Simulation summary

## monoclinic hafnium(IV) oxide in P21/c, no. 14, Si_O center, 4e Wyckoff site with mixed coordination by hafnium (3) and oxygen (1), ⟨d⟩ = 2.19 Å over all neighbours
HSE06 results
nearest-neighbour Si–Hf distance, charge state -4: 2.43 Å
Si dopant offset from the lattice site at q = -4: 1.32 Å